DFT results

Formula & Case & Theory & Remark & Result \\
\hline
interstitial H at the Σ5 symmetric tilt grain boundary (210)[001] in NiSi2 with the fluorite (CaF2) structure & areal solute density 1/1.30 nm⁻² & DFT-r2SCAN & not checked against measurements & segregation energy from an interstitial site in bulk NiSi2 (negative if bound) (most stable site) -1.38 eV \\
interstitial O at the coincidence interface of Si-terminated NiSi2(111) with Ti-terminated TiN(111) & Γ = 1/0.88 atoms/nm², 7:12 interface supercell, twisted by 10.9°, TiN lattice strained -2.8% and -2.8% & DFT-r2SCAN & not checked against measurements; an idealized interface, with no sites tried inside the TiN & segregation energy from an interstitial site in bulk NiSi2 (negative if bound) (most stable site) -2.01 eV \\
interstitial C at the Si-terminated NiSi2(111)/Ta-terminated WC-type TaN(0001) coincidence interface & lowest-energy interstitial position, area per solute 0.88 nm², commensurate at 7:12 surface cells, twist angle of 10.9°, in-plane strains of -1% and -1% in TaN & DFT-r2SCAN & not checked against measurements; an idealized interface, with no sites tried inside the TaN & segregation energy from an interstitial site in bulk NiSi2 (negative if bound) -2.72 eV \\
interstitial B at the metastable form of the coincidence interface of Si-terminated NiSi2(111) with O-terminated α-quartz SiO2(0001) & Γ = 1/0.88 atoms/nm², 7:4 interface supercell, twisted by 19.1°, SiO2 lattice strained 2.4% and 2.4% & RPBE & not checked against measurements; an idealized interface, with no sites tried inside the SiO2; the partner has distorted; the clean interface may be only metastable & segregation energy from an interstitial site in bulk NiSi2 (negative if bound) (most stable site) -3.02 eV \\